{"compound": "fcc Fe", "space_group": "Fm-3m", "method": "PBE", "remark": "not the ground state", "max. atomic spin moment ms [μ_B]": 1.003, "transverse sound velocity vt of the polycrystalline aggregate [km/s]": 4.002, "θD^el [K]": 601.8, "experiment": "ordered moment 0.7 μB (fcc, for Fe, metastable fcc phase); Fe (phase not stated): Debye temperature 453 K (32 to 95 K, calorimetric, fit over the temperature range); Fe (α, Im-3m): transverse speed of sound 3.24 km/s (298 K)"}